Computed values

AlLaOxNy glass (Al:La = 54:46, O:N = 95:5); r²SCAN+rVV10 (remark: a learned potential made the glass); material density 4.77 g/cm³
amorphous Si58Al24La9Ta9 oxynitride with 27% N; a learned potential; mass density ρm 3.637 g/cm³; atomic density 75.359 atoms/nm³; mean cation co-ordination number 4.422
amorphous Hf58Zr42 oxide; r²SCAN+rVV10 (remark: a learned potential made the glass); material density 7.750 g/cm³; Young's modulus E 143.754 GPa; mean number of nearest neighbours around a cation 6.505; average bond length 2.119 Å; formation energy per atom -3.696 eV atom⁻¹
Ta0.87Zr0.13O2.435 glass; r²SCAN+rVV10 (remark: a learned potential made the glass); material density 7.26 g/cm³